First-principles data

According to PET-OMAD-S+D3(BJ) (machine-learned potential), 2H-GaCuO2 (P6_3/mmc) (+3% biaxial strain in the (0001) plane) has an energy relative to the unstrained cell of 16.28 meV/atom and a mean in-plane stress, positive in tension of 7.684 GPa.
According to MACE-MPA-0 (machine-learned potential), Sc5InN6 (P2/m) (+2.4% biaxial strain in the (001) plane) has an energy relative to the unstrained cell of 18.12 meV/atom and a mean in-plane stress, positive in tension of 9.938 GPa.